Compound	Symmetry	Case	Theory	Result	lab value
neodymium oxybromide	R-3m	temperature: 300	Boltzmann equation in r2SCAN+rVV10	average κL at 300 K (BTE, r2SCAN) 10.49 W/mK; smallest eigenvalue of the κL tensor at 300 K (r2SCAN-BTE) 1.29 W/mK; lattice thermal conductivity anisotropy κ_max/κ_min at 300 K (dispersion-corrected r2SCAN) 11.7; average frequency-normalised phonon broadening at 300 K from r2SCAN including dispersion interactions 1.1 %; wave-like tunneling fraction of the lattice thermal conductivity at 300 K from the Boltzmann transport equation with r2SCAN 1 %	-
Ca3Co(CN)3	P63/m	temperature: 300	Boltzmann equation in r2SCAN	average κL at 300 K (BTE, r2SCAN) 1.94 W/mK	-
Rb2UO4	I4/mmm	temperature: 300	Boltzmann equation in r2SCAN	average κL at 300 K (BTE, r2SCAN) 3.48 W/mK	-
CsRbPd2Te4	P2/c	-	Boltzmann equation in r2SCAN+rVV10	average κL at 300 K (BTE, r2SCAN) 0.32 W/mK; smallest eigenvalue of the κL tensor at 300 K (r2SCAN-BTE) 0.21 W/mK; wave-like tunneling fraction of the lattice thermal conductivity at 300 K from r2SCAN with van der Waals corrections 32 %; average frequency-normalised phonon broadening at 300 K from r2SCAN including dispersion interactions 4.7 %; lattice thermal conductivity anisotropy ratio κ_max/κ_min at 300 K (BTE, r2SCAN) 2.02	-
Rh2O3	R-3c	-	Boltzmann equation in r2SCAN	average κL at 300 K (BTE, r2SCAN) 66.58 W/mK; r2SCAN lattice thermal conductivity at 300 K for a grain size of 20 nm 11.0 W/mK	-
praseodymium oxytelluride	I4/mmm	temperature: 300	Boltzmann equation in r2SCAN	average κL at 300 K (BTE, r2SCAN) 7.36 W/mK; r2SCAN phonon thermal conductivity κph in the direction of poorest heat conduction at 300 K 3.34 W/mK; κL,max/κL,min (r2SCAN, 300 K) 2.8; mean phonon Γ/ω (r2SCAN, 300 K) 1.3 %; wave-like tunneling fraction of the lattice thermal conductivity at 300 K from the Boltzmann transport equation with r2SCAN 1 %	-
TlSr2NbO6	P21/c	temperature: 300	Boltzmann equation in r2SCAN	average κL at 300 K (BTE, r2SCAN) 2.68 W/mK; smallest eigenvalue of the κL tensor at 300 K (r2SCAN-BTE) 2.55 W/mK; lattice thermal conductivity anisotropy ratio κ_max/κ_min at 300 K (BTE, r2SCAN) 1.13	-
Sm3AgSiSe4S3	P63	temperature: 300	Boltzmann equation in r2SCAN+rVV10	average κL at 300 K (BTE, r2SCAN) 1.34 W/mK; smallest eigenvalue of the κL tensor at 300 K (r2SCAN-BTE) 1.06 W/mK; lattice thermal conductivity anisotropy ratio κ_max/κ_min at 300 K (BTE, r2SCAN) 1.80; average frequency-normalised phonon broadening at 300 K from r2SCAN including dispersion interactions 1.9 %; wave-like tunneling fraction of the lattice thermal conductivity at 300 K from r2SCAN with van der Waals corrections 13 %	-
2H delafossite copper aluminum oxide	-	temperature: 300	Boltzmann equation in r2SCAN	average κL at 300 K (BTE, r2SCAN) 63.83 W/mK	CuAlO2 (delafossite, R-3m): thermal conductivity = 3.5 W/(m K) (298 K, bulk material)
Ba2ZnTeO6	C2/m	temperature: 300	Boltzmann equation in r2SCAN	average κL at 300 K (BTE, r2SCAN) 1.30 W/mK	-
SmCuS2	P21/c	temperature: 300	Boltzmann equation in r2SCAN	average κL at 300 K (BTE, r2SCAN) 1.69 W/mK; r2SCAN phonon thermal conductivity κph in the direction of poorest heat conduction at 300 K 1.57 W/mK; κL,max/κL,min (r2SCAN, 300 K) 1.2; mean phonon Γ/ω (r2SCAN, 300 K) 4.6 %; wave-like tunneling fraction of the lattice thermal conductivity at 300 K from the Boltzmann transport equation with r2SCAN 15 %	-
lithium platinate	C2/m	temperature: 300, grain: 20	Boltzmann equation in r2SCAN	average κL at 300 K (BTE, r2SCAN) 4.17 W/mK; smallest eigenvalue of the κL tensor at 300 K (r2SCAN-BTE) 2.99 W/mK; lattice thermal conductivity anisotropy ratio κ_max/κ_min at 300 K (BTE, r2SCAN) 1.61; ⟨Γ/ω⟩ (phonon BTE, r2SCAN, 300 K) 5.2 %; r2SCAN lattice thermal conductivity at 300 K for a grain size of 20 nm 2.3 W/mK	-
LiBeP	P4/nmm	temperature: 300	Boltzmann equation in r2SCAN	average κL at 300 K (BTE, r2SCAN) 9.10 W/mK	-
KGaSnO4	P21/m	temperature: 300	Boltzmann equation in r2SCAN	average κL at 300 K (BTE, r2SCAN) 5.24 W/mK; r2SCAN phonon thermal conductivity κph in the direction of poorest heat conduction at 300 K 2.33 W/mK; κL,max/κL,min (r2SCAN, 300 K) 2.9; mean phonon Γ/ω (r2SCAN, 300 K) 2.5 %; wave-like tunneling fraction of the lattice thermal conductivity at 300 K from the Boltzmann transport equation with r2SCAN 6 %	-
Li2Th3As2O4	I4/mmm	temperature: 300	Boltzmann equation in r2SCAN	average κL at 300 K (BTE, r2SCAN) 8.08 W/mK; r2SCAN phonon thermal conductivity κph in the direction of poorest heat conduction at 300 K 3.32 W/mK; κL,max/κL,min (r2SCAN, 300 K) 3.1; mean phonon Γ/ω (r2SCAN, 300 K) 1.5 %; wave-like tunneling fraction of the lattice thermal conductivity at 300 K from the Boltzmann transport equation with r2SCAN 3 %	-
Sm2O2S	P-3m1	temperature: 300	Boltzmann equation in r2SCAN	average κL at 300 K (BTE, r2SCAN) 14.52 W/mK; r2SCAN phonon thermal conductivity κph in the direction of poorest heat conduction at 300 K 11.36 W/mK; κL,max/κL,min (r2SCAN, 300 K) 1.4; mean phonon Γ/ω (r2SCAN, 300 K) 1.1 %; wave-like tunneling fraction of the lattice thermal conductivity at 300 K from the Boltzmann transport equation with r2SCAN 1 %	-
Y2Zn3P4	P63/mmc	temperature: 300	Boltzmann equation in r2SCAN	average κL at 300 K (BTE, r2SCAN) 6.85 W/mK; r2SCAN phonon thermal conductivity κph in the direction of poorest heat conduction at 300 K 2.52 W/mK; κL,max/κL,min (r2SCAN, 300 K) 3.6; mean phonon Γ/ω (r2SCAN, 300 K) 1.5 %; wave-like tunneling fraction of the lattice thermal conductivity at 300 K from the Boltzmann transport equation with r2SCAN 2 %	-
BeSc2S4	Fd-3m	temperature: 300, grain: 50	Boltzmann equation in r2SCAN	average κL at 300 K (BTE, r2SCAN) 9.79 W/mK; r2SCAN lattice thermal conductivity at 300 K for a grain size of 50 nm 4.7 W/mK	-
Ga2SiAs2	Imm2	temperature: 300, grain: 50	Boltzmann equation in r2SCAN	average κL at 300 K (BTE, r2SCAN) 27.01 W/mK; smallest eigenvalue of the κL tensor at 300 K (r2SCAN-BTE) 22.86 W/mK; lattice thermal conductivity anisotropy ratio κ_max/κ_min at 300 K (BTE, r2SCAN) 1.44; ⟨Γ/ω⟩ (phonon BTE, r2SCAN, 300 K) 0.4 %; wave-like tunneling fraction of the lattice thermal conductivity at 300 K from the Boltzmann transport equation with r2SCAN 1 %; r2SCAN lattice thermal conductivity at 300 K for a grain size of 50 nm 7.1 W/mK	-
ordered Hf0.5Ti0.5Cl2	Pmmn	temperature: 300	Boltzmann equation in r2SCAN+D4	average κL at 300 K (BTE, r2SCAN) 16.80 W/mK; smallest eigenvalue of the κL tensor at 300 K (r2SCAN-BTE) 1.08 W/mK; wave-like tunneling fraction of the lattice thermal conductivity at 300 K from the Boltzmann transport equation with r2SCAN 0.0 %	-
Cs2Pd3Se4	Fmmm	temperature: 300	Boltzmann equation in r2SCAN+rVV10	average κL at 300 K (BTE, r2SCAN) 1.92 W/mK; smallest eigenvalue of the κL tensor at 300 K (r2SCAN-BTE) 0.52 W/mK; lattice thermal conductivity anisotropy ratio κ_max/κ_min at 300 K (BTE, r2SCAN) 5.10; average frequency-normalised phonon broadening at 300 K from r2SCAN including dispersion interactions 1.2 %	-
CuTh2AsN2	P63/mmc	temperature: 300	Boltzmann equation in r2SCAN	average κL at 300 K (BTE, r2SCAN) 3.47 W/mK	-
Rb4UO5	I4	temperature: 300	Boltzmann equation in r2SCAN	average κL at 300 K (BTE, r2SCAN) 1.80 W/mK	-
ZnGa2TiN4	P21	-	Boltzmann equation in r2SCAN	average κL at 300 K (BTE, r2SCAN) 42.99 W/mK; lattice thermal conductivity anisotropy ratio κ_max/κ_min at 300 K (BTE, r2SCAN) 1.42; r2SCAN phonon thermal conductivity κph in the direction of poorest heat conduction at 300 K 34.20 W/mK; ⟨Γ/ω⟩ (phonon BTE, r2SCAN, 300 K) 0.7 %	-
KYSb4O12	P-31m	temperature: 300	Boltzmann equation in r2SCAN	average κL at 300 K (BTE, r2SCAN) 6.17 W/mK; r2SCAN phonon thermal conductivity κph in the direction of poorest heat conduction at 300 K 1.01 W/mK; κL,max/κL,min (r2SCAN, 300 K) 8.7; mean phonon Γ/ω (r2SCAN, 300 K) 1.1 %; wave-like tunneling fraction of the lattice thermal conductivity at 300 K from the Boltzmann transport equation with r2SCAN 4 %	-
Ba2CdAs2	Ibam	temperature: 300	Boltzmann equation in r2SCAN+rVV10	average κL at 300 K (BTE, r2SCAN) 1.16 W/mK	-
BiAl2Te2	P-3m1	temperature: 300	Boltzmann equation in r2SCAN+D4	average κL at 300 K (BTE, r2SCAN) 4.48 W/mK	-
BeAs	P21/m	temperature: 300	Boltzmann equation in r2SCAN	average κL at 300 K (BTE, r2SCAN) 21.67 W/mK	-
K5Na5Tl2O8	Pmc21	temperature: 300	Boltzmann equation in r2SCAN	average κL at 300 K (BTE, r2SCAN) 0.84 W/mK; smallest eigenvalue of the κL tensor at 300 K (r2SCAN-BTE) 0.66 W/mK; lattice thermal conductivity anisotropy ratio κ_max/κ_min at 300 K (BTE, r2SCAN) 1.54; mean phonon Γ/ω (r2SCAN, 300 K) 6.5 %; wave-like tunneling fraction of the lattice thermal conductivity at 300 K calculated with r2SCAN 52 %	-
post-perovskite sodium zinc fluoride	-	temperature: 300	Boltzmann equation in r2SCAN	average κL at 300 K (BTE, r2SCAN) 2.80 W/mK	-
KCu2VS4	Ama2	temperature: 300	Boltzmann equation in r2SCAN	average κL at 300 K (BTE, r2SCAN) 0.44 W/mK	-
MgGaO(BO3)	Pnma	temperature: 300	Boltzmann equation in r2SCAN	average κL at 300 K (BTE, r2SCAN) 8.04 W/mK; r2SCAN phonon thermal conductivity κph in the direction of poorest heat conduction at 300 K 6.27 W/mK; κL,max/κL,min (r2SCAN, 300 K) 1.7; mean phonon Γ/ω (r2SCAN, 300 K) 1.9 %; wave-like tunneling fraction of the lattice thermal conductivity at 300 K from the Boltzmann transport equation with r2SCAN 6 %	-